First-principles data

Compound & Symmetry & System & Method & Remark & Result \\
\hline
Hf₆MnAs₂ & P6̄2m, #189 & - & PBEsol & - & near-Fermi-level density of states (DOS, window half-width ≈ 0.4 eV) 0.795 states/eV per atom; spin polarization P close to the Fermi level -0.63 %; maximum atom-resolved spin moment 0.846 μ_B \\
Zr₃In & I4/mmm, #139 & Na_Zr defect (site 1 of 2), on 1 of 27 sublattice sites & r2SCAN & - & a 4.391 angstrom; lattice parameter c 9.340 angstrom; average distance from the impurity site to the 12 nearest atoms 3.199 angstrom; lattice volume change on a per-atom basis -0.117 % \\
MgAsP & Pna2₁, #33 & - & vdW-DF-cx & doubtful: it includes the strain energy of another functional's geometry & E_form -0.26 eV/atom \\
CaNiCN & - & film with its surfaces parallel to the (100) planes, thickness: approx. 9 Å, indexing: ordered cell & PBEsol & - & near-Fermi-level density of states (DOS, window half-width ≈ 0.2 eV) 0.448 states/eV per atom \\
GaFeN₂ & P4̄m2, #115 & - & r2SCAN & - & cell volume per atom 10.6 Å³ per atom \\
(0 1 0)-oriented Co₄Ni surface & Immm, #71 & t_film = 3.5 Å & HSE12s & doubtful: it includes the strain energy of another functional's geometry & E_surf 1.42 J/m^2 \\
Zr₂TiMo₃N₆ & P312, #149 & P_N defect, on 1 of 18 sublattice sites & HSE06 & doubtful: it includes the strain energy of another functional's geometry & ΔE_sub 1.88 eV \\
CrWMn2Rh12 & I4/mmm & - & vdW-DF2 & - & computed E_gap 0.00 eV \\
CaYIr & - & film with its surfaces parallel to the (110) planes, thickness ~7 Å, Mg replacing the outermost Ca atoms & SCAN+rVV10 & - & near-Fermi-level density of states (DOS, window half-width ≈ 0.2 eV) 0.417 states/eV per atom \\
(112̄0)-oriented RbLiPdF₆ surface & P312, #149 & t_film = 5.2 Å & PBEsol & - & VBM depth below vacuum 7.54 eV \\
(0 1 0)-oriented InAl₄P₂As₃ surface & Cm, #8 & t_film = 4.0 Å & HISS & - & computed Eg (direct) 3.139 eV \\
HgSbTeI & Cm & - & HSE06 & - & E_form -0.28 eV/atom \\
Cu₂ZnCl₄ & I4̄2m, #121 & - & PBEsol+U & - & electron effective mass m* 0.35 m_e \\
Heusler MnCo₂Si & Fm3̄m, #225 & Zr_Co defect, on 1 of 16 sublattice sites & HSE06 & - & near-Fermi-level density of states (DOS, window half-width ≈ 0.4 eV) 0.277 states/eV per atom; spin polarization P close to the Fermi level 6.29 %; total spin moment per cell 43.75 μ_B; maximum atom-resolved spin moment 3.625 μ_B \\
(112̄0)-oriented RbNaHg₂Br₆ surface & R3̄, #148 & t_film = 7.1 Å & r2SCAN & doubtful: the cells may differ in a second way, such as a distortion that only some of them made, so their differences needn't come from the stated change & VBM depth below vacuum 6.95 eV \\
Nb2GeO6 & Cc & V substituting for Nb (site 2 of 2), 1 in 8 & HSE06 & - & a 16.74 angstrom; b 4.839 angstrom; lattice parameter c 5.557 angstrom; average distance from the impurity site to the 6 nearest atoms 1.936 angstrom; lattice volume change on a per-atom basis -1.431 % \\
NbWS3Se & P1 & - & HSE06+D3(BJ) & - & near-Fermi-level density of states (DOS, window half-width ≈ 0.4 eV) 0.284 states/eV per atom \\
AuGaS2 & Cc & Al substituting for Ga, 1 in 8 & r2SCAN & - & computed max. energy gap near EF 1.736 eV; computed electronic gap between occupied and empty levels 1.736 eV \\
Pb₃SnSe₄ & I4/mmm, #139 & V_Se⁰ defect (next to 5 Pb and 1 Sn), 32 atoms/cell & r2SCAN & - & avg. 1NN radial relaxation around the defect (+ outward, − inward) -0.102 angstrom; largest host-atom relaxation distance 0.450 angstrom \\
PdAu₂Cu₂Zn₂ & C2/m, #12 & - & HSE06 & - & computed E_gap 0.00 eV \\
MgCrF₆ & P312, #149 & Fᵢ⁰ defect, 24 atoms/cell & HSE12s & doubtful & computed max. energy gap near EF 4.035 eV \\
Zr₄C₂PSe & P6̄m2, #187 & - & r2SCAN & - & near-Fermi-level density of states (DOS, window half-width ≈ 0.4 eV) 0.333 states/eV per atom \\
HRhS₂ & Pmn2₁, #31 & - & MACE-MPA-0+D3(BJ) (machine-learned potential) & - & bulk modulus K 37 GPa \\
Cs2PdH6 & Fm-3m & - & r2SCAN & - & aggregate compressional wave velocity VP 2.431 km/s; transverse wave speed cT in a polycrystalline solid 1.248 km/s; Debye temperature from elastic constants 152.6 K \\